Computed values

GFN1-xTB (tight binding) run on ordered Ge₀.₂₅Si₀.₇₅ (Cmcm), +4.5% uniaxial strain along [001] (remark: doubtful: the gap is so narrow that the bands may be crossed or inverted) finished: calculated minimum vertical band gap = 0.144 eV